First-principles data

Crystal & System & Method & Remark & Result \\
\hline
amorphous InGaO_x (In/Ga = 1/1) & O atom (neighbours Ga at 1.84 Å (which has 4 O), Ga at 1.85 Å (4 O), In at 2.10 Å (6 O)), pristine, quenched model 4, 1 eV broadening, energies calibrated against the measured ZnO peak & LAK with a full core hole on r2SCAN geometries & such values missed their lab check; a learned potential made the glass & O K-edge absorption onset at a cross section of 0.25 Mb 532.44 eV; O K-edge XAS centroid (528–548 eV) 538.91 eV; energy position of peak 1 of 3 in the O K-edge X-ray absorption near-edge structure 536.6 eV; E_peak (O K-edge XAS, 2nd of 3 peaks) 538.5 eV; energy position of peak 3 of 3 in the O K-edge absorption spectrum 546.7 eV \\
elementary step RhI2* → RhI* + I* at the Al/Rh-terminated (110) surface of RhAl & - & RPBE//rev-vdW-DF2 & this method puts whole depositions too far uphill & reaction energy relative to isolated adsorbed species, without coadsorbate interactions 0.19 eV \\